Calculated properties

TM predicts that Mo$_{2}$Sn$_{3}$SSe$_{9}$ [P3m1] has a density of states within about 0.4 eV of the Fermi level of 0.357 states/eV per atom.
PBEsol+SOC gives Ba3Fe2PbO9 [P-3m1] (remark: not the ground state) a density of states within about 0.4 eV of the Fermi level of 0.257 states/eV per atom, a largest spin moment on one atom of 3.094 μB and a largest orbital moment on one atom, in size of 0.016 μB.
DFT-LDA predicts that the Np-Sn compound NpSn$_{3}$ [P4/mmm] has a density of states within about 0.4 eV of the Fermi level of 1.806 states/eV per atom and a largest spin moment on one atom of 3.597 μB. In experiments on NpSn3 (AuCu3 type, Pm-3m), the ordered moment is 0.29 μB (for Np, from Mössbauer effect, not neutrons).
r²SCAN gives barium scandium titanium oxide (Ba$_{3}$ScTi$_{2}$O$_{9}$) [P$\bar{3}$m1] a density of states within about 0.4 eV of the Fermi level of 0.556 states/eV per atom.
TASK gives Zr$_{3}$Sc$_{6}$SO$_{2}$ [C2/m] (+6.75% shear strain between [001] and [010]) a density of states within about 0.4 eV of the Fermi level of 0.732 states/eV per atom.
r²SCAN gives the Ni-In compound Ni$_{8}$In [I4/mmm] (spins alternating (001) planes) a density of states within about 0.4 eV of the Fermi level of 1.794 states/eV per atom, a largest spin moment on one atom of 0.123 μB and an energy relative to the ferromagnetic start of 47.91 meV per Ni atom.
vdW-DF-cx predicts that the Sc-Hf-Co-Zn compound ScHfCoZn [P4mm] (no spin) has a density of states within about 0.4 eV of the Fermi level of 0.768 states/eV per atom.
r²SCAN gives scandium bismuth iron oxide (ScBi$_{3}$Fe$_{2}$O$_{9}$) [C2/m] a density of states within about 0.4 eV of the Fermi level of 0.335 states/eV per atom, a spin polarisation near the Fermi level of -39.37 % and a largest spin moment on one atom of 3.462 μB.
r²SCAN gives Ag8Sn2Sb [C2/m] a density of states within about 0.4 eV of the Fermi level of 0.279 states/eV per atom.
r2SCAN+D3(BJ) predicts that C14H12N2Se4 [P-1] has a density of states within about 0.4 eV of the Fermi level of 0.092 states/eV per atom.
MS-B86bl gives HfNb3O8 [R-3m] (+1% biaxial strain in the (0001) plane) a density of states within about 0.4 eV of the Fermi level of 0.686 states/eV per atom.
r2SCAN+D3(BJ) gives W3VS7Te [P3m1] (no spin) a density of states within about 0.4 eV of the Fermi level of 0.238 states/eV per atom.